Calculated properties

Calculations on Ti2Mn2Co2GaAl (P-4m2) with GGA-PBEsol yield a lowest optical phonon at the zone centre (negative if imaginary) of 158.4 cm⁻¹. With HSE, we obtain for TaNb₄W₅ (P4/mmm) a calculated band gap of 0.00 eV.